interstitial O at the coincidence interface of tetragonal MoSi2(110) with two sheets of graphene, 0.71 nm² per solute atom, 4:13 coincidence of surface unit cells, 13.9° in-plane rotation, strain in graphene of 2.1% and 1.8%
functional: r2SCAN+rVV10
remark: not checked against measurements; an idealized interface, with no sites tried inside the graphene
free-surface segregation energy from an interstitial site in bulk MoSi2 (negative if bound) (solute on the graphene fracture surface): -0.20 eV